Simulation summary

1. reaction Me-amd* → CH3NC(CH2)NCH3* + H* on Ru(10-11), Me-amd: N,N'-dimethylacetamidinate: RPBE//rev-vdW-DF2 forward activation barrier from the adsorbed reactant 0.82 eV
2. CH3CH(CH3)O(a) → CH3C(CH3)O(a) + H(a) on the Mo(110) facet: r²SCAN+rVV10//rev-vdW-DF2 (remark: the same calculation in rev-vdW-DF2 missed its lab check) forward activation barrier from the adsorbed reactant 0.83 eV